[DFT-LDA] ordered Li4Sn0.5Si0.5O4 [Amm2] (remark: doubtful): hole mass (harmonic mean over directions) = 5.602 m_e
[DFT-LDA] β-lead monoxide [Pbcm], at 3 GPa: hole mass (harmonic mean over directions) = 1.890 m_e
[r2SCAN meta-GGA] CsCl-type IrAl, +0.75% biaxial strain in the (111) plane: energy relative to the unstrained cell = 2.279 meV/atom, mean in-plane stress, positive in tension = 3.601 GPa
[rVV10] Co5CuAl4 [P4/mmm], at 5 GPa: density of states within about 0.2 eV of the Fermi level = 0.674 states/eV per atom, spin polarisation near the Fermi level = -31.92 %, largest spin moment on one atom = 0.358 μB
[DFT (PBEsol)] Au2InBi2 [P21/m], +1.6% biaxial strain in the (100) plane: theoretical band gap = 0.00 eV
[HSE06 hybrid DFT] SrCuGa [P63/mmc]: bulk modulus = 40 GPa
[r²SCAN+D3(BJ)] HfTa2S2Se4 [P3m1], +4.5% biaxial strain in the (0001) plane: strain normal to the (0001) plane = -1.073 %
[DFT (PBEsol)] Mg4FeSTe4 [I-4]: volume = 29.7 Å³ per atom
[PET-OMat-S (machine-learned potential)] Fe2PdAlC [P4/mmm]: lowest optical phonon at the zone centre (negative if imaginary) = 68.53 cm⁻¹
[HSE06 hybrid DFT] CsYbS2 [P63/mmc] (remark: doubtful: two programs disagree under PBEsol; 4f levels left out): theoretical band gap = 3.13 eV
[r2SCAN meta-GGA] Ni4V2Ge5 [Ibam], +1% uniaxial strain along [100]: longest distance from Ge to its first shell of neighbours = 2.649 Å, mean transverse strain = -0.283 %
[BEEF-vdW] TiMo4Al [C2/m], -1.5% uniaxial strain along [001]: theoretical band gap = 0.00 eV
[SevenNet-l3i5 (machine-learned potential)] Pt2Ni9Ge [I4/mmm], I4/mmm order with 67% unlike pairs: shear modulus (Hill average) = 69.61 GPa, Young's modulus (Hill average) = 187.7 GPa, highest zone-centre vibration of the computed cell = 273.2 cm⁻¹, energy relative to the P4/mmm order = 9.778 meV/atom, Poisson's ratio (Hill average) = 0.348, longitudinal speed of sound in a polycrystal = 5.083 km/s
[DFT (PBEsol)] ScMnCu2 [P4/mmm]: bulk modulus = 110 GPa
[r²SCAN+D3(BJ)] ruthenium(VIII) oxide [C2/c], +1% biaxial strain in the (001) plane: volume = 14.8 Å³ per atom
[r2SCAN meta-GGA] Mn5Pb2Al [I4/mmm] (remark: doubtful): formation energy = 0.12 eV per atom